PBEsol gives monoclinic Mg4S2SeTe in P2/m a total-energy difference E − E(ordered Cmmm) of -24.24 meV/atom.
HSE06 predicts that orthorhombic Ge3SiO8 in Immm (remark: doubtful: it includes the strain energy of another functional's geometry) has a total-energy difference E − E(ordered Cmmm) of 3.938 meV/atom.